Simulation summary

Compound & Symmetry & Case & Functional & Remark & Isotropic ⁶⁹Ga hyperfine coupling a [MHz] & Axial ⁶⁹Ga hyperfine coupling b (A∥ = a + 2b) [MHz] \\
\hline
monoclinic Ga$_{2}$O$_{3}$ & - & point defect $\mathrm{S_{O}}$, charge +1, spin 1/2, on the O site with 3 Ga at a mean 1.91 Å, about C1 symmetry, nucleus: Ga with 6 O at 1.92 to 2.06 Å, 3.25 Å from the atom with the most spin & PBEsol on HSE06 geometries & this charge is never the stable one; the isotropic part lacks core polarization & -23.6 & -0.26 \\
wurtzite GaN & P63mc & Sc on Ga's site next to a vacancy of Ga, charge -2, spin 1/2, about C1 symmetry, nucleus: Ga with 4 N at 1.95 Å, 3.49 Å from the atom with the most spin & DD-PBE0 on HSE06 geometries & the isotropic part lacks core polarization & -7.60 & 0.46 \\
ZB GaAs & - & $\mathrm{V_{Ga}}$–$\mathrm{As_{Ga}}$ complex, charge -2, spin 1/2, about Cs symmetry, nucleus: Ga with 4 As at 2.45 to 2.46 Å, 10.23 Å from the atom with the most spin, mean of 2 alike & r²SCAN on HSE06 geometries & the isotropic part lacks core polarization; in a test radical the isotropic part was over 25% off the all-electron value & 53.5 & 1.47 \\
zinc blende GaP & F$\bar{4}$3m & point defect $\mathrm{Ta_{Ga}}$, charge 0, spin 1, about Td symmetry, nucleus: Ga with 4 P at 2.36 Å, 7.72 Å from the atom with the most spin, mean of 12 alike & PBEsol on HSE06 geometries & the isotropic part lacks core polarization & 4.34 & 0.20 \\